compound, space group, case, functional, volume per atom [A^3/atom]
ordered Mg0.5Hg0.25Zn0.25S, R3m, R3m order with 30% unlike pairs, hybrid DFT (HSE06), 22.8
ScAsO3, R3m, -, DFT (r2SCAN), 14.5
Ga3In3Sb5As, Pm, -, DFT (PBEsol), 32.1
RuPt, R-3m, -, rSCAN, 14.4